Calculated properties

[r2SCAN meta-GGA] BaHfSi3O9 in No. 188, biaxial ε∥ = +0.8%, (0001) plane: hole effective mass mh* harmonically averaged over directions = 2.855 m₀, strain energy per atom = 0.826 meV atom⁻¹, average in-plane stress (tensile positive) = 1.435 GPa
[GGA-PBE] tetragonal WO3 in No. 130, biaxial ε∥ = -3%, (100) plane (remark: doubtful): hole effective mass mh* harmonically averaged over directions = 1.823 m₀
[r2SCAN meta-GGA] ZrCoSb in No. 216, using the ZrCoBi cell parameters: hole effective mass mh* harmonically averaged over directions = 1.249 m₀, largest on-site spin moment = 0.000 μB
[GGA-PBEsol] PbZrO3 in No. 99: hole effective mass mh* harmonically averaged over directions = 0.550 m₀
[mBJ] CdMg4S5 in R3m: hole effective mass mh* harmonically averaged over directions = 0.816 m₀
[GGA-PBE] MgZnTi2O6 in No. 146, biaxial ε∥ = +1%, (0001) plane (remark: doubtful): hole effective mass mh* harmonically averaged over directions = 2.026 m₀
[GGA-PBE] Mg2SnGeO6 in R3: hole effective mass mh* harmonically averaged over directions = 1.911 m₀
[vdW-DF-C09] HfPtS4 in No. 10: hole effective mass mh* harmonically averaged over directions = 0.523 m₀
[GGA-PBEsol] ScCu3In2O6 in No. 12, +1.5% strain along [010], no Poisson relaxation (remark: doubtful): hole effective mass mh* harmonically averaged over directions = 3.236 m₀
[GGA-PBEsol] LaSnAlTiO6 in No. 216, -3.6% strain along [001], no Poisson relaxation: hole effective mass mh* harmonically averaged over directions = 0.521 m₀, strain energy per atom = 17.29 meV atom⁻¹, longitudinal stress in uniaxial tension (+) or compression (−) = -14.03 GPa
[WC] scheelite-type AgReO4, biaxial ε∥ = +3.6%, (100) plane (remark: doubtful): hole effective mass mh* harmonically averaged over directions = 2.236 m₀
[GGA-PBEsol] Ga5P2As2Sb in No. 8, (001) plane strained biaxially by +2%, remaining dimensions unchanged (remark: doubtful: the gap is so narrow that the bands may be inverted): hole effective mass mh* harmonically averaged over directions = 0.065 m₀
[vdW-DF-cx] Sc4InYN6 in No. 8: hole effective mass mh* harmonically averaged over directions = 0.474 m₀
[GFN1-xTB (tight binding)] w-BN in P63mc, -0.8% biaxial strain in the (11-20) plane: hole effective mass mh* harmonically averaged over directions = 0.982 m₀, strain energy per atom = 2.436 meV atom⁻¹, average in-plane stress (tensile positive) = -8.369 GPa
[GGA-PBEsol] Lu2ScAlO6 in No. 123: hole effective mass mh* harmonically averaged over directions = 0.828 m₀, G_VRH = 109.6 GPa, Young's modulus E in the Hill approximation = 277.2 GPa, C11 = 343.7 GPa, C12 = 161.8 GPa
[GGA-PBE] Sn3S4Se2, 2D slab, ε_biax = +1% in plane: hole effective mass mh* harmonically averaged over directions = 0.473 m₀
[GGA-PBE] MgGe2HfO5 in No. 156: hole effective mass mh* harmonically averaged over directions = 4.494 m₀
[PBE+D3(BJ)] InGa3Se3S in No. 156, (0001) plane strained biaxially by +2.4%, remaining dimensions unchanged: hole effective mass mh* harmonically averaged over directions = 0.163 m₀, strain energy per atom = 9.373 meV atom⁻¹, average in-plane stress (tensile positive) = 2.373 GPa
[DFT-LDA] In7GaP6As2 in No. 6: hole effective mass mh* harmonically averaged over directions = 0.079 m₀
[vdW-DF2] WMo2S6 in Cm, +3% biaxial strain in the (001) plane, other dimensions held: hole effective mass mh* harmonically averaged over directions = 0.832 m₀
[RPBE] YTaO4 in P-4m2: hole effective mass mh* harmonically averaged over directions = 1.488 m₀
[PBE+D3(BJ)] ordered W0.5Mo0.5Se2 in No. 187, biaxial ε∥ = +1%, (0001) plane: hole effective mass mh* harmonically averaged over directions = 0.824 m₀, strain energy per atom = 2.617 meV atom⁻¹, average in-plane stress (tensile positive) = 2.184 GPa
[mBJ] GeSi3O8 in C2, +2% biaxial strain in the (001) plane: hole effective mass mh* harmonically averaged over directions = 3.323 m₀
[GLLB-SC] orthorhombic MgSiN2, biaxial ε∥ = +3%, (010) plane: hole effective mass mh* harmonically averaged over directions = 1.656 m₀
[GGA-PBEsol] Cu2GaAlO4 in No. 58, biaxial ε∥ = -3%, (001) plane (remark: doubtful): hole effective mass mh* harmonically averaged over directions = 4.085 m₀
[GGA-PBE] Sc2InAlN4 in No. 65, ε_[100] = +1%, uniaxial: hole effective mass mh* harmonically averaged over directions = 0.283 m₀, strain energy per atom = 1.120 meV atom⁻¹, longitudinal stress in uniaxial tension (+) or compression (−) = 3.347 GPa
[GGA-PBE] Rb2S3 in No. 36: hole effective mass mh* harmonically averaged over directions = 2.885 m₀
[DFT-LDA] TiGeSi2O8 in P3m1: hole effective mass mh* harmonically averaged over directions = 1.820 m₀
[PBE+D3(BJ)] ordered W0.25Mo0.75S2 in No. 187, ε_[11-20] = +1.5%, uniaxial: hole effective mass mh* harmonically averaged over directions = 0.682 m₀, strain energy per atom = 2.575 meV atom⁻¹, longitudinal stress in uniaxial tension (+) or compression (−) = 3.209 GPa
[DFT-LDA] ZnSnO2 in No. 99: hole effective mass mh* harmonically averaged over directions = 1.243 m₀
[rev-vdW-DF2] MgTiS3 in No. 99 (remark: doubtful): hole effective mass mh* harmonically averaged over directions = 0.837 m₀
[RPBE] orthorhombic SrH2, biaxial ε∥ = -2.4%, (001) plane: hole effective mass mh* harmonically averaged over directions = 2.986 m₀